r²SCAN predicts that Ti₃C₂ (C2/m) has a mass per unit volume of 4.59 g/cm^3, a cohesive energy (E_coh) of 6.76 eV per atom and a DOS at E_F of 0.423 per eV per atom.
r²SCAN+rVV10 predicts that Cd₃TeSe₂ (Imm2) has a mass per unit volume of 5.68 g/cm^3, an energy above the lowest-energy combination of other phases of 8 meV atom⁻¹ and a cohesive energy (E_coh) of 2.63 eV per atom.
r²SCAN gives NbAuSn₂ (R3̄m) a mass per unit volume of 10.59 g/cm^3, an energy above the lowest-energy combination of other phases of 269 meV atom⁻¹, a cohesive energy (E_coh) of 3.98 eV per atom and a DOS at E_F of 0.52 per eV per atom.
r²SCAN+U predicts that MgNi₂CoO₆ (R3) has a mass per unit volume of 5.34 g/cm^3 and an energy above the lowest-energy combination of other phases of 76 meV atom⁻¹.